DFT results

Ag4Au2Cu (Immm) by PET-OMat-S (machine-learned potential) (remark: doubtful: the cell and its end members may not have kept one structure) -> E_mix (ref. Ag6Cu and Au6Cu, both Immm) -36.14 meV/atom